Simulation summary

We ran PBE on a (010)-oriented surface of AuPdSn₈ [#21] (film 11.8 angstroms in thickness) and found that its average nearest-neighbor distance is 2.813 Å, its slab thickness between the outermost nuclei is 8.684 Å and its minimum interatomic distance is 2.776 Å.
We ran PBEsol on the (001) surface of SbTe2I [Pmma] (17.0 Å film) and found that its average nearest-neighbor distance is 2.897 Å, its slab thickness between the outermost nuclei is 15.22 Å and its minimum interatomic distance is 2.737 Å.
When a thin film exposing the (100) face of AlMnY (~10 Å thick, indexed on the ordered crystal's axes, outermost Al replaced by Ga) is calculated with PBEsol, the average nearest-neighbor distance is 2.587 Å, the thickness between the outermost atoms is 8.367 Å and the substituent–host nearest-neighbor distance in the film is 2.472 Å.
We ran PBEsol on a (11-20)-oriented surface of CGeSi₂ [#160] (film 10.1 angstroms in thickness) and found that its average nearest-neighbor distance is 2.017 Å, its slab thickness between the outermost nuclei is 10.24 Å and its minimum interatomic distance is 1.832 Å.
When a (001)-oriented surface of S₂Sn [#227] (film 7.9 angstroms in thickness) is calculated with r2SCAN, the average nearest-neighbor distance is 2.516 Å, the slab thickness between the outermost nuclei is 5.688 Å and the minimum interatomic distance is 2.466 Å.
When a (110)-oriented surface of Co₃IrRu [#107] (film 5.5 angstroms in thickness) is calculated with PBEsol, the average nearest-neighbor distance is 2.409 Å, the slab thickness between the outermost nuclei is 3.664 Å and the minimum interatomic distance is 2.327 Å.
When a (11-20)-oriented surface of AlGa₂P₃ [#156] (film 3.9 angstroms in thickness) is calculated with PBEsol, the average nearest-neighbor distance is 2.285 Å, the slab thickness between the outermost nuclei is 2.354 Å and the minimum interatomic distance is 2.280 Å.
We ran PBE on a (100)-oriented surface of B₂NbSc [#31] (film 9.5 angstroms in thickness) and found that its average nearest-neighbor distance is 2.071 Å, its slab thickness between the outermost nuclei is 8.299 Å and its minimum interatomic distance is 1.727 Å.
When a (100)-oriented surface of tetragonal InLiO₂ (film 8.7 angstroms in thickness) is calculated with PBEsol, the average nearest-neighbor distance is 2.131 Å, the slab thickness between the outermost nuclei is 6.705 Å and the minimum interatomic distance is 2.103 Å.
We ran PBEsol on a (100)-oriented surface of PdPtSi [#119] (film 4.0 angstroms in thickness) and found that its average nearest-neighbor distance is 2.402 Å, its slab thickness between the outermost nuclei is 2.117 Å and its minimum interatomic distance is 2.384 Å.
We ran PBE on a (010)-oriented surface of PdSi₂Ti [#11] (film 3.5 angstroms in thickness) and found that its average nearest-neighbor distance is 2.459 Å, its slab thickness between the outermost nuclei is 2.189 Å and its minimum interatomic distance is 2.325 Å.
We ran PBE on a (110)-oriented surface of BiO₄Ta [#141] (film 8.0 angstroms in thickness) and found that its average nearest-neighbor distance is 1.949 Å, its slab thickness between the outermost nuclei is 7.322 Å and its minimum interatomic distance is 1.863 Å.